DFT results

compound & symmetry & system & functional & result \\
\hline
SrCuPtSn₂ & I4̄m2, tetragonal & on the lattice of SrCuPtGe2 & r2SCAN & bulk resistivity × MFP, c direction 11.35 10⁻¹⁶ Ω m² \\
CaLaRh₂ & P4/mmm, tetragonal & - & PBEsol & bulk resistivity × MFP, c direction 13.13 10⁻¹⁶ Ω m²; Poisson's ratio (Voigt–Reuss–Hill average) 0.399; v_L (polycrystal) 3.684 km/s; v_t (polycrystal) 1.512 km/s; elastic-constant Debye temperature T_D 185.6 K \\
AlB2-type yttrium diboride & - & - & PBEsol & bulk resistivity × MFP, c direction 14.04 10⁻¹⁶ Ω m² \\
ScZrP & P4/nmm, tetragonal & on the lattice of ScTiP & PBEsol & bulk resistivity × MFP, c direction 17.84 10⁻¹⁶ Ω m² \\
RuCd₂ & P4/mmm, tetragonal & on the lattice of RuIn2 & PBEsol & bulk resistivity × MFP, c direction 10.29 10⁻¹⁶ Ω m² \\
TaNbAu & P4/nmm, tetragonal & on the lattice of TaNbPd & r2SCAN & bulk resistivity × MFP, c direction 13.23 10⁻¹⁶ Ω m² \\
RbCd5 & P6/mmm & - & r2SCAN & bulk resistivity × MFP, c direction 9.664 10⁻¹⁶ Ω m² \\
ZrW₂B₂ & I4/mmm, tetragonal & - & PBEsol & bulk resistivity × MFP, c direction 15.29 10⁻¹⁶ Ω m² \\